{"formula": "hydroxylated α-cristobalite SiO2(101) with 4.9 single silanols per nm²", "case": "reaction O-Si(nPr)(OMe)2* + H2O → O-Si(nPr)(OH)(OMe)* + MeOH (co-reactant's ligand exchange; following O-H* + Si(nPr)(OMe)3 → O-Si(nPr)(OMe)2* + MeOH; the grafted Si is bonded to one O of the surface), surface supercell of 1.63 nm²", "xc": "transition-state theory on RPBE//r2SCAN+rVV10", "remark": "r2SCAN+rVV10 missed its lab check on barriers; a higher saddle may lie on the way", "log10 of the rate coefficient in s⁻¹ for crossing the barrier out of the adsorbed state at 300 °C": -1.3, "log10 of the rate coefficient in s⁻¹ for crossing the barrier out of the adsorbed state at 400 °C": 0.6}
{"formula": "elementary step SiClF3* + * → SiF3* + Cl* on NiSi2(111) with Si termination", "xc": "optB88-vdW//rev-vdW-DF2", "remark": "not checked against measurements", "reaction energy with each species adsorbed separately [eV]": -0.82}
{"formula": "Ni adatom on Ni/Si-terminated δ-Ni2Si(001)", "case": "unreconstructed surface, lowest-energy termination", "xc": "PBEsol + transition-state theory with r2SCAN vibrations", "remark": "the same calculation in r2SCAN missed its lab check on pure metals' adatoms; this ideal face wouldn't be stable in equilibrium", "log10 D of the defect itself, not weighted by its concentration, in cm²/s at 300 °C across [010]": -12.1}
{"formula": "Mo(HBr)(NH2)Br bound to the (001) face of β-Mo2N terminated by both molybdenum and nitrogen", "xc": "rev-vdW-DF2", "remark": "some starts fell apart, so it may be short-lived", "q_ads (Bader) [e]": -0.44, "change in work function due to adsorption of one adsorbate per 1.08 nm² [eV]": -0.63, "highest harmonic vibrational frequency of the adsorbate [cm-1]": 3400}
{"formula": "gas-phase dissociative electron attachment e⁻ + TiMeF2 → TiMeF⁻ + F", "xc": "r2SCAN-D4//ωB97X-D3(BJ)", "remark": "not checked against measurements", "0 K thermochemical threshold energy [eV]": 5.91}
{"formula": "amorphous In-Ga-Zn oxide (In:Ga:Zn = 4:1:1)", "case": "In atom (bonded to 6 O; 3.72 Å from the defect) at interstitial H (charge -1; as H on metal; nearest metals Zn at 1.7 Å, In at 2.3 Å, In at 2.4 Å, In at 2.5 Å and In at 3.0 Å)", "xc": "DFT-r2SCAN", "remark": "not checked against measurements; a learned potential made the glass; usually not the lowest form at this charge; includes a lasting rearrangement of the glass; without the cell's charged background, about 0.2 eV higher per unit of positive charge; with the core hole its sign may differ", "In 1s binding energy shift in the initial-state approximation, relative to the In mean in the pristine film [eV]": -0.22, "In 1s BE shift (initial state only, same atom, defective minus pristine) [eV]": 0.06}
{"formula": "bixbyite indium sesquioxide", "sg": "Ia-3", "case": "sulfur replacing oxygen (S_O), uncharged defects, concentration 1×10^20 cm^-3", "xc": "PBEsol (partly with r2SCAN force constants) + T-matrix and Boltzmann transport", "remark": "the same calculation in r2SCAN missed its lab check", "phonon thermal conductivity degradation (T = 300 K) [%]": 10, "increase in inverse thermal conductivity at 300 K [m K/kW]": 8.9}
{"formula": "the reaction Al(CH3)3* + MoO2Cl2* → Al(CH3)3Cl* + MoO2Cl* on Mo(110)", "xc": "harmonic transition-state theory on rev-vdW-DF2", "remark": "this method missed its lab check on barriers; a pose with a barely broken bond is lower; only an estimate, as no saddle converged", "log10 of the reverse rate coefficient in s⁻¹ per surface site at 300 °C, for unit coverages of the reacting species": 10.3}
{"formula": "amorphous In-Zn-O with In:Zn = 1:3", "case": "O atom (neighbours Zn at 1.92 Å (which has 4 O), Zn at 1.94 Å (4 O), In at 2.05 Å (3 O); 2.83 Å from the defect) at an O vacancy (charge +1; the missing O was bonded to 2 In and 2 Zn; nearest metals In at 1.8 Å, In at 2.3 Å, Zn at 2.5 Å, Zn at 2.9 Å and Zn at 2.9 Å)", "xc": "HSE06 on r2SCAN geometries", "remark": "not checked against measurements; a learned potential made the glass; it may ionize in a larger cell; this form is never the stable one in HSE06", "¹⁷O Fermi contact term [MHz]": -72.0, "¹⁷O hyperfine principal value (smallest in magnitude) [MHz]": -51.0, "intermediate-magnitude principal value of the ¹⁷O hyperfine tensor [MHz]": -52.0, "largest-magnitude principal value of the ¹⁷O hyperfine tensor [MHz]": -111}
{"formula": "gas-phase dissociative ionization e⁻ + Ta(NMe2)5 → Ta(NMe2)4 + NMe2⁺ + 2 e⁻", "xc": "PBE0-D3(BJ)//ωB97X-D3(BJ)", "remark": "not checked against measurements; a ground state's spin is unsure; the ion is taken intact, though it has a lower isomer", "0 K thermochemical threshold energy [eV]": 11.40}
{"formula": "O-substituted GaN (P63mc, N-site dopant fraction 6.25%, dopant concentration 2.7×10²¹ cm⁻³)", "case": "without spin-orbit coupling, periodic arrangement of neutral dopant atoms, undoped bulk r2SCAN cell dimensions", "xc": "HSE06 on r2SCAN geometries", "remark": "this method missed its lab check", "calculated doping-induced band gap change between the host-like band edges [eV]": -0.555}
{"formula": "a-Si3N4 slab terminated by NH2 (4.3 nm⁻²) and NH (4.3 nm⁻²)", "case": "reaction N-H* + AlEt3 → N-AlEt2* + C2H6 (AlEt3 = triethylaluminium), 1.16 nm² periodic slab, gas held at 10 Pa", "xc": "transition-state theory on HSE06-D3(BJ)//r2SCAN+rVV10", "remark": "r2SCAN+rVV10 missed its lab check on sticking probabilities; its edge-sharing tetrahedra may be unusually reactive; one patch of a glass that a learned potential made; the slab has a lower form", "lg(r_net / s⁻¹) per site, competing pathways excluded, T = 150 °C": 1.0, "lg(r_net / s⁻¹) per site, competing pathways excluded, T = 250 °C": 3.1, "lg(r_net / s⁻¹) per site, competing pathways excluded, T = 350 °C": 3.9, "lg(r_net / s⁻¹) per site, competing pathways excluded, T = 450 °C": 3.2}
{"formula": "a-In–Ga–Zn–O with cation ratio In:Ga:Zn = 2:1:1", "case": "O atom (bonded to 1 In, 1 Ga and 1 Zn; to 2 In and 1 Ga without the defect; 2.13 Å from the defect) at an O vacancy (charge +2; the missing O was bonded to 2 Ga and 1 Zn; nearest metals Zn at 2.0 Å, Ga at 2.2 Å, Ga at 2.3 Å, Ga at 2.5 Å and Ga at 3.3 Å)", "xc": "HSE06 on r2SCAN geometries", "remark": "such values missed their lab check; a learned potential made the glass", "nuclear quadrupole coupling constant C_Q of ¹⁷O [MHz]": 3.68}
{"formula": "fcc metallic rhodium", "case": "single-crystalline, (111) top surface, in-plane current with I ⟂ [10-1], specularity parameter p = 0 at all surfaces", "xc": "r2SCAN + a Boltzmann size-effect model", "remark": "not checked against measurements", "ρ(295 K) of a square wire, w = h = 5 nm [uOhm cm]": 10.8, "ρ(295 K) of a square wire, w = h = 10 nm [uOhm cm]": 7.52, "ρ(295 K) of a square wire, w = h = 20 nm [uOhm cm]": 5.92}
{"formula": "single Cu adatom on Cu(100) with 25% of the surface-layer atoms replaced by Al", "xc": "RPBE", "remark": "the same calculation in r2SCAN+rVV10 missed its lab check on metal adatoms; the added element's arrangement is assumed", "adatom adsorption energy E_ads (gas-phase atom as zero, negative if bound) [eV]": -2.616}
{"formula": "pristine AlN (10-10) facet", "case": "surface Al atom (bonded to 3 N, and to Cl of the adsorbate; level with the adsorbate-free surface's top heavy atom; Al-N 1.85 to 1.91 Å, Al-adsorbate Cl 2.34 Å; one of 2 alike) beside reacted AlCl3 (split into AlCl2 (on Al and N) and Cl (on Al)), adsorbate coverage of 1.08 per nm²", "xc": "PBEsol ΔSCF on r2SCAN+rVV10 geometries", "remark": "its lab check passed, but had no case like this; other products may be lower", "aluminum 2p3/2 core-electron binding energy shift (ΔCEBE) from the same level in the substrate [eV]": 1.16}
{"formula": "Al2Ti", "sg": "Cmmm", "case": "Ti lattice sites left vacant at random, 19% of Ti sites, equivalent to 6.2 per 100 total lattice sites", "xc": "r2SCAN on PBEsol geometries", "N(EF) [states/(eV atom)]": 0.46}
{"formula": "the reaction HI* + O* → OH* + I* on Al/Sc-terminated Al3Sc(111)", "xc": "RPBE//rev-vdW-DF2", "remark": "not checked against measurements", "reaction energy with each species adsorbed separately [eV]": -0.66}
{"formula": "amorphous In-Ga-Zn oxide (In:Ga:Zn = 1:1:2)", "case": "H atom (of a hydroxyl; nearest O at 0.986 and 1.91 Å; its O has In at 2.08 Å (which has 5 O), In at 2.28 Å (4 O), Zn at 2.29 Å (5 O)) at interstitial H (charge -1; as a hydroxyl; nearest metals Zn at 2.3 Å, In at 2.5 Å, In at 2.8 Å, Zn at 2.8 Å and Ga at 3.1 Å)", "xc": "DFT-r2SCAN", "remark": "such values missed their lab check, which had only other elements; a learned potential made the glass; it may ionize in a larger cell; metals trap two of the electrons, and in HSE06 such forms are almost never as stable as charge +1; includes a lasting rearrangement of the glass", "²H quadrupolar coupling constant (C_Q) [MHz]": 0.235, "asymmetry parameter of the nuclear quadrupole interaction": 0.06}
{"formula": "amorphous TiO2 with 4.1 OH per nm², carrying the product of O-H* + MoF6 → O-MoF5* + HF (with that O pulled off the surface in the product's settled form)", "case": "reaction MoOF5* + H2 → MoHOF4* + HF, 1.46 nm² periodic slab, gas held at 10 Pa", "xc": "transition-state theory on HSE06-D3(BJ)//r2SCAN+rVV10", "remark": "not checked against measurements; one patch of a glass that a learned potential made; the adsorbed and transition states count from slightly different forms of the surface; the precursor's own reaction is doubtful; the reference surface relaxed to a lower form; the surface rearranged as it relaxed", "Ea(from adsorbed state, 250 °C) in the Arrhenius rate law [eV]": 1.56, "log10 of the first-order rate constant for reaction of the adsorbed species, in s⁻¹, at 250 °C": -5.8}
{"formula": "monoclinic hafnium dioxide", "sg": "P2_1/c", "case": "nitrogen replacing oxygen (N_O), 3-fold Hf-coordinated O site, mean distance 2.08 Å, total magnetic moment 1 μB for q = +6 and 0 μB for q = +5, metastable configuration for q = +5", "xc": "DD-r2SCAN", "remark": "it has rearranged away from the named sites; an unsure charge correction; such values missed their lab check", "emission linewidth at 0 K for electron capture by the +6 charge state [eV]": 0.62}
{"formula": "the reaction SiClN(C(CH3)(NCH(CH3)2))(CH(CH3)2)* → iPr-amd* + SiCl* on Si-terminated CoSi2(111)", "case": "iPr-amd: N,N'-diisopropylacetamidinate", "xc": "r2SCAN+rVV10//rev-vdW-DF2", "remark": "not checked against measurements", "reaction energy with each species adsorbed separately [eV]": -0.26}
{"formula": "amorphous InGaZnO4 generated with a cooling rate of 3 K/ps", "case": "Zn atom (bonded to 5 O at 2.00 to 2.40 Å), quenched structure 5, no defects", "xc": "HSE06 on r2SCAN geometries", "remark": "such values missed their lab check; a learned potential made the glass", "zinc-67 quadrupolar coupling C_Q [MHz]": -22.8}
{"formula": "germanium (100) surface, initially bare with p(2×2) buckled dimers, with 0.8 × 10¹⁴ O atoms/cm² adsorbed", "case": "cell area 1.28 nm²", "xc": "r2SCAN+rVV10", "remark": "a rebuilt layer, which a real surface needn't reach; from a provisional projection", "O-Ge ICOHP (avg.), added O attached to 2 Ge [eV]": -7.20, "mean ICOBI per O–Ge bond, added O with 2 Ge neighbors": 0.87}